With r2SCAN shifted to the HSE06 gap, we obtain for LiNpO₆Pa in P3̄1c, no. 163 a n(E ⊥ c) at 589 nm of 2.29 and a refractive index nc at 589 nm of 2.31.